First-principles data

crystal  system  method  remark  bond length O-Ir [Å]  bond length O-Mo (to the adsorbate) [Å]
Ir(111) with one fcc-bound O atom per four top-layer Ir atoms (2×2 periodicity)  surface O atom (bonded to Ir, and to Mo of the adsorbate; 0.8 Å above the adsorbate-free surface's top heavy atom) beside intact adsorbed MoO2Cl2, coverage 0.98 × 10¹⁴ cm⁻²  r²SCAN+rVV10  a bond of the surface opens  2.01  1.81